Computed values

r2SCAN+rVV10 gives In4NiPd5 [#12] (same cell size and shape as NiAu5In4) (remark: doubtful) a density of states within about 0.2 eV of the Fermi level of 0.425 states/eV per atom. WC gives C5Mo2Ta2Zr [#12] a density of states within about 0.2 eV of the Fermi level of 0.241 states/eV per atom.